| compound | space group | functional | shortest P–O distance [Å] | shortest Li–O distance [Å] | shortest Fe–O distance [Å] |
|---|---|---|---|---|---|
| Li2Fe(PO4)2 | P-1 | r2SCAN+U | 1.53 | 1.91 | 2.01 |